## monoclinic NaV2O4 (C2/c)
DFT (HSE06) results
HSE06 generalized Kohn–Sham gap underlying the G₀W₀ calculation: 1.24 eV

## cubic CaMo2O4 (Fd-3m)
DFT (HSE06) results
HSE06 generalized Kohn–Sham gap underlying the G₀W₀ calculation: 2.92 eV

## ZnCrF5 (C2/c)
DFT (HSE06) results
HSE06 generalized Kohn–Sham gap underlying the G₀W₀ calculation: 4.75 eV

## orthorhombic MgV4O10 (Amm2), start: HSE06
DFT (HSE06) results
HSE06 generalized Kohn–Sham gap underlying the G₀W₀ calculation: 1.89 eV

## rhombohedral AlVO3 (R-3), start: HSE06
DFT (HSE06) results
HSE06 generalized Kohn–Sham gap underlying the G₀W₀ calculation: 2.91 eV

## monoclinic ZrVO4 (P2/c)
DFT (HSE06) results
HSE06 generalized Kohn–Sham gap underlying the G₀W₀ calculation: 2.94 eV

## In2V2O7 (Cm), start: HSE06
DFT (HSE06) results
HSE06 generalized Kohn–Sham gap underlying the G₀W₀ calculation: 2.23 eV

## rhombohedral ZnMnTi2O6 (R3)
DFT (HSE06) results
HSE06 generalized Kohn–Sham gap underlying the G₀W₀ calculation: 3.46 eV